Simulation summary

NV⁻ centre with a double Ge cap and back-site C in 3C-SiC strained by (−2, −2, −0.5)%
functional: ΔSCF r2SCAN with Berry-phase dipoles
Stark difference dipole along z: 1.09 D